[DFT-r2SCAN] ZrNbN (No. 129): cell length a = 3.326 angstrom, cell parameter along the c axis = 7.842 angstrom, calculated density = 7.586 g/cm^3, mean nearest-neighbour (NN) spacing = 2.179 angstrom
[DFT-r2SCAN] In3AsSb2 (No. 164): cell length a = 4.167 angstrom, cell parameter along the c axis = 21.12 angstrom, calculated density = 6.934 g/cm^3, mean nearest-neighbour (NN) spacing = 2.943 angstrom, min. Sb–1NN distance = 3.001 angstrom, longest center-to-vertex distance in the Sb coordination polyhedron = 3.096 angstrom
[DFT-HSE06] Pb3Mg3SSe5 (No. 156): cell length a = 4.064 angstrom, cell parameter along the c axis = 20.36 angstrom, calculated density = 6.395 g/cm^3, mean nearest-neighbour (NN) spacing = 2.842 angstrom, min. Pb–1NN distance = 2.987 angstrom, longest center-to-vertex distance in the Pb coordination polyhedron = 3.067 angstrom
[DFT-r2SCAN] BaIr2Tl5 (No. 71), at a pressure of 1.5 GPa: cell length a = 4.445 angstrom, b-axis length = 7.932 angstrom, cell parameter along the c axis = 11.59 angstrom, calculated density = 12.54 g/cm^3, mean nearest-neighbour (NN) spacing = 2.797 angstrom, min. Ir–1NN distance = 2.614 angstrom
[DFT-r2SCAN] silver gallium telluride (AgGaTe2) (No. 115): cell length a = 4.336 angstrom, cell parameter along the c axis = 6.531 angstrom, calculated density = 5.853 g/cm^3, mean nearest-neighbour (NN) spacing = 2.691 angstrom; vs lab value: AgGaTe2 (chalcopyrite, I-42d): density 6.05 g/cm³ (X-ray)
[DFT-r2SCAN] W2Pt2AlCu (No. 11), biaxial ε∥ = -2%, (001) plane: cell length a = 5.354 angstrom, b-axis length = 2.692 angstrom, cell parameter along the c axis = 12.01 angstrom, calculated density = 16.28 g/cm^3, mean nearest-neighbour (NN) spacing = 2.628 angstrom, min. W–1NN distance = 2.674 angstrom
[DFT-PBEsol] Pb3SnHgTe5 (No. 160): cell length a = 4.495 angstrom, cell parameter along the c axis = 54.19 angstrom, calculated density = 8.293 g/cm^3, mean nearest-neighbour (NN) spacing = 3.143 angstrom
[DFT-r2SCAN] Pb3Sn2Se5 (No. 139), biaxial ε∥ = -0.5%, (001) plane: cell length a = 4.306 angstrom, cell parameter along the c axis = 30.62 angstrom, calculated density = 7.335 g/cm^3, mean nearest-neighbour (NN) spacing = 3.024 angstrom, min. Se–1NN distance = 2.995 angstrom, longest center-to-vertex distance in the Se coordination polyhedron = 3.148 angstrom
[DFT-PBEsol] Co5AlCu (No. 107), biaxial ε∥ = +1.6%, (001) plane: cell length a = 2.597 angstrom, cell parameter along the c axis = 22.64 angstrom, calculated density = 8.374 g/cm^3, mean nearest-neighbour (NN) spacing = 2.417 angstrom, min. Al–1NN distance = 2.440 angstrom, longest center-to-vertex distance in the Al coordination polyhedron = 2.597 angstrom
[DFT-r2SCAN] Si3Nb4N7 (No. 166), at a pressure of 6 GPa: cell length a = 2.881 angstrom, cell parameter along the c axis = 56.39 angstrom, calculated density = 6.809 g/cm^3, mean nearest-neighbour (NN) spacing = 2.019 angstrom, ⟨d⟩ from the Si site to its 6 NNs = 1.998 angstrom
[DFT-PBEsol] LaMnSbO6 (No. 149), at a pressure of 6 GPa: cell length a = 5.080 angstrom, cell parameter along the c axis = 5.070 angstrom, calculated density = 6.032 g/cm^3, mean nearest-neighbour (NN) spacing = 1.953 angstrom, min. Mn–1NN distance = 1.886 angstrom, longest center-to-vertex distance in the Mn coordination polyhedron = 1.886 angstrom
[DFT-r2SCAN] Hf6CoGa2 (P-62m), at 8 GPa: cell length a = 7.576 angstrom, cell parameter along the c axis = 3.250 angstrom, calculated density = 13.05 g/cm^3, mean nearest-neighbour (NN) spacing = 2.682 angstrom
[DFT-HSE06] ferroelectric lithium tantalate: cell length a = 5.140 angstrom, cell parameter along the c axis = 13.78 angstrom, calculated density = 7.452 g/cm^3, mean nearest-neighbour (NN) spacing = 1.938 angstrom, min. O–1NN distance = 1.912 angstrom, longest center-to-vertex distance in the O coordination polyhedron = 2.283 angstrom; vs lab value: a = 5.143 Å (298 K), density 7.45 g/cm³ (3m, single crystal)
[DFT-r2SCAN] In2CO (No. 166), biaxial ε∥ = -0.8%, (0001) plane: cell length a = 3.449 angstrom, cell parameter along the c axis = 34.18 angstrom, calculated density = 7.290 g/cm^3, mean nearest-neighbour (NN) spacing = 2.237 angstrom, min. In–1NN distance = 2.176 angstrom, longest center-to-vertex distance in the In coordination polyhedron = 2.479 angstrom
[DFT-r2SCAN] AlWTiHf2N5 (No. 44), uniaxial strain ε = +1% along [010]: cell length a = 3.027 angstrom, b-axis length = 4.405 angstrom, cell parameter along the c axis = 15.48 angstrom, calculated density = 11.03 g/cm^3, mean nearest-neighbour (NN) spacing = 2.116 angstrom, min. Hf–1NN distance = 2.144 angstrom
[DFT-r2SCAN] GeTiO3 (No. 38): cell length a = 3.769 angstrom, b-axis length = 5.537 angstrom, cell parameter along the c axis = 5.831 angstrom, calculated density = 4.598 g/cm^3, mean nearest-neighbour (NN) spacing = 1.846 angstrom